{"compound": "O-bound bis(tert-butylimido)(dimethylamido)molybdenum fragment from the reaction of Mo(NtBu)2(NMe2)2 with surface O-H (byproduct HNMe2) on amorphous SiO2 having 4.1 OH per nm²", "system": "reaction Mo(NtBu)2(NMe2)* + H2 → MoH(NtBu)(NHtBu)(NMe2)*, 1.45 nm² supercell", "method": "r2SCAN+rVV10", "remark": "not checked against measurements; one patch of a glass that a learned potential made; the slab has a lower form", "reaction barrier from the adsorbed state [eV]": 1.43, "saddle-point energy relative to the isolated reactants [eV]": 1.37, "annealed-surface reaction energy, separated reactants to adsorbed products [eV]": 0.27}